First-principles data

In3Al2AsSb4 (space group C2), Si substituting for Sb (site 3 of 4), 1 in 12 / r2SCAN / unit-cell edge length a: 6.245 Å / b: 31.52 Å / unit cell dimension c: 4.421 Å / avg. dopant–NN distance (4 neighbors): 2.474 Å / lattice volume change on a per-atom basis: -1.585 %